formula, symmetry, case, functional, result
BiPSe3, P21/m, -, PBE0, calculated min. direct gap 1.685 eV
RbInI4O12, C2, +1% biaxial strain in the (001) plane, PET-OMAD-S (machine-learned potential), V/N 17 Å³/atom
CS2, Pnma, -, HSE06+D3, calculated bandgap energy 4.2 eV
Mn3Zn11, Immm, (001) in-plane biaxial strain of -3%, DFT (PBEsol), V/N 13 Å³/atom
C7H4NiO2S7, C2/c, at 2 GPa, HSE06+D3(BJ), calculated min. direct gap 0.822 eV; harmonic mean of the directional hole effective masses 4.470 m₀
CdPbRb2, Cmcm, using the Cs2CdPb cell parameters, PET-MAD-S 1.6 (machine-learned potential), K0 7 GPa
Hg2MgS6Zn3, P1, -, DFT (PBEsol), softest optical mode frequency at q = 0 (negative if unstable) 37.57 cm^-1
Hg2MgSTe2, I-4m2, +0.5% biaxial strain in the (110) plane, DFT (PBEsol), energy relative to the unstrained structure 0.169 meV per atom; average of the two in-plane principal stresses (tension taken as positive) 0.183 GPa
rutile VO2, P42/mnm, -2.25% uniaxial strain along [110], DFT (LDA), electronic DOS in a window of about ±0.2 eV centered on the Fermi energy 0.598 states/eV per atom; spin polarisation near the Fermi level 69.31 %; largest atomic spin magnetic moment 0.974 μB
HfLa2Li2Pt4Zr, C222, -, HSEsol+SOC, electronic DOS in a window of about ±0.2 eV centered on the Fermi energy 0.508 states/eV per atom
GaIn3S4, Cm, (100) in-plane biaxial strain of -1%, r2SCAN+D3(BJ), cell parameter a 16.34 Å; unit-cell parameter b 3.753 Å; lattice parameter c 6.531 Å; density 4.539 g cm⁻³; average distance from each atom to its closest neighbor 2.436 Å; distance from indium to the closest atom in its first coordination shell 2.483 Å
Ag2Au6Mn, C2/m, (100) in-plane biaxial strain of -1.2%, DFT (LDA), electronic DOS in a window of about ±0.2 eV centered on the Fermi energy 0.304 states/eV per atom; spin polarisation near the Fermi level -4.97 %; largest atomic spin magnetic moment 4.099 μB
HfPt2S6, P-31m, -, HSE06+D3(BJ), calculated min. direct gap 2.108 eV
PtS7Sn3Te, R3m, +1% strain applied along the [0001] axis, LC-ωPBE, calculated bandgap energy 5.6 eV
C13H10N4Te5, C2, -, HSE06+D3(BJ), calculated bandgap energy 1.9 eV
F4Nb, I4/mmm, (001) in-plane biaxial strain of +1%, vdW-DF3-opt1, electronic DOS in a window of about ±0.2 eV centered on the Fermi energy 0.652 states/eV per atom; energy relative to the unstrained structure 2.268 meV per atom; average of the two in-plane principal stresses (tension taken as positive) 2.941 GPa